DFT results

We ran r2SCAN with semicore states on a Ga atom (bonded to 4 O at 1.80 to 1.95 Å) in low-density amorphous InGaZnO4 (5.24 g/cm³) (defect-free, quenched sample 5) (remark: such values missed their lab check; a learned potential made the glass) and found that its gallium-71 quadrupolar coupling C_Q is 26.3 MHz.